{"formula": "4H-SiC", "case": "Pd_Si defect, 4H polytype, charge +1, spin 1/2, on the hexagonal site of Si, about C3v symmetry, nucleus: Pd with 4 C at 2.02 to 2.09 Å, part of the defect, 2.09 Å from the atom with the most spin", "xc": "r²SCAN on HSE06 geometries", "remark": "transition-metal guests' couplings missed their lab check; the orbital term is left out, and may be large", "dipolar ¹⁰⁵Pd hyperfine coupling constant T (A∥ = A_iso + 2T) [MHz]": -30.9}